Simulation summary

With HSE06 hybrid DFT, we obtain for MnFe₄ (space group R3̄m) a density of states within about 0.2 eV of the Fermi level of 0.327 states/eV per atom, a spin polarisation near the Fermi level of -42.12 % and a largest spin moment on one atom of 3.541 μB. Calculations on CaMgIn(101̄0) surface (space group P6̄2m) (slab thickness = 6.9 Å) with vdW-DF2 (remark: doubtful) yield a density of states within about 0.2 eV of the Fermi level of 0.835 states/eV per atom. With r²SCAN+SOC, we obtain for MgPd₂Cu (space group Fm3̄m) a density of states within about 0.2 eV of the Fermi level of 0.175 states/eV per atom and a mean Fermi velocity of 9.863 10⁵ m/s. Calculations on NbW₃Mo₂(110) surface (space group Imma) (slab thickness = 8.1 Å) with DFT (PBEsol) yield a density of states within about 0.2 eV of the Fermi level of 0.786 states/eV per atom. Calculations on the (101) surface of WPt5Zn4 (space group P4/mmm) (8.3 Å film) with DFT (PBEsol) yield a density of states within about 0.2 eV of the Fermi level of 0.399 states/eV per atom. With r2SCAN meta-GGA, we obtain for SrGa₂Si₂ (space group P3̄m1) a density of states within about 0.2 eV of the Fermi level of 0.146 states/eV per atom. With r²SCAN+SOC, we obtain for Au₂Sb (space group P6₃/mmc) a density of states within about 0.2 eV of the Fermi level of 0.333 states/eV per atom. Calculations on Ti₄Co₅Ag(110) surface (space group P4/mmm) (slab thickness = 4.2 Å) with DFT (PBEsol) yield a density of states within about 0.2 eV of the Fermi level of 0.993 states/eV per atom. Calculations on Sc₆ZnAl₅(010) surface (space group Cmmm) (slab thickness = 21.2 Å) with DFT-LDA yield a density of states within about 0.2 eV of the Fermi level of 0.545 states/eV per atom. With DFT-LDA, we obtain for Mo₂Al(101̄1) surface (space group P3̄m1) (slab thickness = 11.0 Å) a density of states within about 0.2 eV of the Fermi level of 0.618 states/eV per atom. Calculations on Ti₂AlC(112̄0) surface (space group R3m) (slab thickness = 6.1 Å) with HISS yield a density of states within about 0.2 eV of the Fermi level of 0.582 states/eV per atom. Calculations on a sheet of TaMoSe3Te (space group Cm) (2 layers) with DFT-LDA yield a density of states within about 0.2 eV of the Fermi level of 0.323 states/eV per atom. Calculations on MgAg₂Zn(110) surface (space group Fm3̄m) (slab thickness = 11.3 Å) with BLYP yield a density of states within about 0.2 eV of the Fermi level of 0.387 states/eV per atom. Calculations on a (100) thin film of WPt₂Ni (t_film ≈ 10 Å, surface ∥ parent {110}_tet, Pd replacing the outermost Ni) with WC yield a density of states within about 0.2 eV of the Fermi level of 0.711 states/eV per atom. Calculations on YPtSn(101̄0) surface (space group P6̄2m) (slab thickness = 19.3 Å) with r2SCAN meta-GGA yield a density of states within about 0.2 eV of the Fermi level of 0.424 states/eV per atom. Calculations on ZrCoC (space group P6̄2m) with r²SCAN+rVV10 yield a density of states within about 0.2 eV of the Fermi level of 0.326 states/eV per atom, a spin polarisation near the Fermi level of -37.90 % and a largest spin moment on one atom of 1.224 μB.